mBEEF gives Ti6CO2 (space group P-31m) a density of states within about 0.2 eV of the Fermi level of 0.747 states/eV per atom.
DFT (LDA) predicts that CrMnPt6 (space group P4/mmm) (+2% biaxial strain in the (110) plane) has a density of states within about 0.2 eV of the Fermi level of 1.236 states/eV per atom, a spin polarisation near the Fermi level of 51.58 % and a largest spin moment on one atom of 3.704 μB.
WC gives WCoCu4 (space group F-43m, #216) a density of states within about 0.2 eV of the Fermi level of 0.523 states/eV per atom, a spin polarisation near the Fermi level of -1.45 % and a largest spin moment on one atom of 1.001 μB.
WC gives Nb5Pt2 (space group I4/mmm, #139) a density of states within about 0.2 eV of the Fermi level of 0.936 states/eV per atom.
rMS-RPBEl predicts that Hf4C3S (space group Cmmm) has a density of states within about 0.2 eV of the Fermi level of 0.226 states/eV per atom.
HISS predicts that B19 WIr (space group Pmma) (+2.25% shear strain between [001] and [100]) has a density of states within about 0.2 eV of the Fermi level of 0.473 states/eV per atom and a mean Fermi velocity of 6.436 10⁵ m/s.
DFT-PBEsol predicts that GdNi2P2 (space group I4/mmm, #139) (+1.6% uniaxial strain along [100], other dimensions held) has a density of states within about 0.2 eV of the Fermi level of 0.347 states/eV per atom, a spin polarisation near the Fermi level of -2.93 %, a largest spin moment on one atom of 6.751 μB, an energy relative to the unstrained cell of 2.973 meV/atom and a uniaxial stress, positive in tension of 4.383 GPa.
HISS gives Hf2CoGe (space group P21/m, #11) a density of states within about 0.2 eV of the Fermi level of 0.541 states/eV per atom.
r²SCAN-L gives HfFe2 (space group Fd-3m, #227) a density of states within about 0.2 eV of the Fermi level of 0.592 states/eV per atom, a spin polarisation near the Fermi level of 2.95 % and a largest spin moment on one atom of 2.064 μB.
DFT-r2SCAN predicts that Ba2AgAu4Sb3 (space group P-4m2, #115) has a density of states within about 0.2 eV of the Fermi level of 0.274 states/eV per atom.
DFT-PBEsol gives Gd3SnN (space group Pm-3m, #221) a density of states within about 0.2 eV of the Fermi level of 0.931 states/eV per atom, a spin polarisation near the Fermi level of -40.41 % and a largest spin moment on one atom of 6.817 μB.
DFT-r2SCAN gives Pb2TaO4 (space group I4/mmm) a density of states within about 0.2 eV of the Fermi level of 0.390 states/eV per atom.
DFT-r2SCAN gives LaPtIn4Ga2 (space group P4/mmm, #123) (+3% biaxial strain in the (001) plane) a density of states within about 0.2 eV of the Fermi level of 0.328 states/eV per atom, an energy relative to the unstrained cell of 13.94 meV/atom and a mean in-plane stress, positive in tension of 3.055 GPa.
r²SCAN+rVV10 gives Sr4Al5La (space group P4/mmm, #123) (on the lattice of Sr4Mg5La) (remark: doubtful) a density of states within about 0.2 eV of the Fermi level of 0.607 states/eV per atom.
DFT-PBEsol gives Sr2Rh4NiP3 (space group P-4m2, #115) (+2% biaxial strain in the (100) plane, other dimensions held) a density of states within about 0.2 eV of the Fermi level of 0.770 states/eV per atom, a spin polarisation near the Fermi level of 0.06 %, a largest spin moment on one atom of 0.322 μB and a mean in-plane stress, positive in tension of 5.868 GPa.
DFT (LDA) gives AlGa2 (space group I4/mmm, #139) a density of states within about 0.2 eV of the Fermi level of 0.383 states/eV per atom and a mean Fermi velocity of 12.44 10⁵ m/s.
vdW-DF-C09 predicts that MoCr3Al2C2 (space group P3m1, #156) (+0.5% biaxial strain in the (10-10) plane) has a density of states within about 0.2 eV of the Fermi level of 0.766 states/eV per atom.
DFT (LDA) predicts that Hf2TiSe4Te2 (space group C2/m, #12) has a density of states within about 0.2 eV of the Fermi level of 0.296 states/eV per atom.
BEEF-vdW predicts that LaIrGe2 (space group Cmcm, #63) has a density of states within about 0.2 eV of the Fermi level of 0.534 states/eV per atom.
DFT-PBEsol gives Sc2SbBi (space group R-3m, #166) a density of states within about 0.2 eV of the Fermi level of 0.199 states/eV per atom, a mean Fermi velocity of 6.601 10⁵ m/s, a shear modulus (Hill average) of 34.11 GPa, a Young's modulus (Hill average) of 87.73 GPa, an elastic constant C11 of 111.7 GPa and an elastic constant C12 of 39.28 GPa.
DFT (LDA) gives ScTiPbN (space group P-3m1, #164) a density of states within about 0.2 eV of the Fermi level of 0.473 states/eV per atom.
DFT (LDA) predicts that Mg4Rh2NiAu (space group R-3m, #166) has a density of states within about 0.2 eV of the Fermi level of 0.249 states/eV per atom.
DFT-r2SCAN predicts that Ag2TcFCl5 (space group I4mm, #107) (on the lattice of K2TcFCl5) has a density of states within about 0.2 eV of the Fermi level of 0.953 states/eV per atom.
DFT-PBEsol predicts that Mo4Pt5Pd (space group P4/mmm, #123) has a density of states within about 0.2 eV of the Fermi level of 0.866 states/eV per atom, a shear modulus (Hill average) of 140.8 GPa, a Young's modulus (Hill average) of 362.8 GPa, an elastic constant C11 of 544.5 GPa, an elastic constant C12 of 100.6 GPa and an elastic constant C13 of 209.0 GPa.
DFT-r2SCAN predicts that CaNiSn (space group P4/nmm, #129) (+1% uniaxial strain along [001]) has a density of states within about 0.2 eV of the Fermi level of 0.703 states/eV per atom, an energy relative to the unstrained cell of 0.443 meV/atom and a uniaxial stress, positive in tension of 0.769 GPa.
DFT-PBEsol predicts that V5Al4 (space group I4/mmm, #139) (+1% biaxial strain in the (110) plane, other dimensions held) has a density of states within about 0.2 eV of the Fermi level of 0.596 states/eV per atom, an energy relative to the unstrained cell of 2.805 meV/atom and a mean in-plane stress, positive in tension of 3.288 GPa.
DFT (LDA) gives ScAu4Sn (space group F-43m) a density of states within about 0.2 eV of the Fermi level of 0.486 states/eV per atom.
TM predicts that Cr2Te2ClI (space group Pmm2, #25) has a density of states within about 0.2 eV of the Fermi level of 0.189 states/eV per atom, a spin polarisation near the Fermi level of 71.34 % and a largest spin moment on one atom of 3.129 μB.
DFT (LDA) gives Y4HfRh5 (space group P4/mmm, #123) (+1.5% uniaxial strain along [001]) a density of states within about 0.2 eV of the Fermi level of 0.485 states/eV per atom.
optB88-vdW gives V3Co (space group Pm-3n, #223) (-3% uniaxial strain along [001]) a density of states within about 0.2 eV of the Fermi level of 0.842 states/eV per atom.
DFT (LDA) gives Au2Pb5 (space group R-3m) (at 1.5 GPa) a density of states within about 0.2 eV of the Fermi level of 0.523 states/eV per atom.
DFT-PBEsol predicts that LaCoSi (space group P4/nmm, #129) has a density of states within about 0.2 eV of the Fermi level of 0.511 states/eV per atom, a spin polarisation near the Fermi level of 35.07 % and a largest spin moment on one atom of 0.367 μB.